Computed values

Task: estimate the r2SCAN+U result for rodolicoite (FePO<sub>4</sub>).
Answer: calculated band gap 3.00 eV

Task: estimate the HSE06+D3 result for Mn1 O5 Rh1 Se1 (#14).
Answer: calculated band gap 0.10 eV

Q: What does r2SCAN give for Sm2Zr3Ge4 (P21/c)?
A: The energy of formation is -0.98 eV/atom.

Task: estimate the r2SCAN result for B2 Mo1 N4 Nb1 W1 Zr3 (#38).
Answer: shear modulus 177 GPa and Young's modulus 441 GPa

Q: What does r2SCAN give for Co1 O4 Si1 (#82)?
A: The largest atomic moment is 3.03 μB, the magnetisation is 0.00 T and the lead of parallel spins over the best other order is -47 meV per magnetic atom.

Q: What does HSE06 give for Cs1 S2 V1 (#98)?
A: The calculated least direct gap is 1.43 eV.

Task: estimate the r2SCAN result for AlRhZrO5 (P-1).
Answer: energy of formation -2.58 eV/atom

Task: estimate the r2SCAN result for Cu1 Ga3 O5 (#187) (spin polarization neglected).
Answer: volume 10.7 Å³/atom

Q: What does r2SCAN+U give for Cd3 Cu1 O4 (#115)?
A: The volume is 14.2 Å³/atom.

Q: What does HSE06 give for MgNiH4 (I4/mcm)?
A: The calculated least direct gap is 1.94 eV.

Task: estimate the r2SCAN result for As1 Ba2 F1 O4 (#129).
Answer: volume 21.0 Å³/atom

Task: estimate the optB86b-vdW result for Al1 Mg1 S5 Sc1 Zn1 (#156).
Answer: density 2.92 g/cm³ and energy above competing phases 53 meV/atom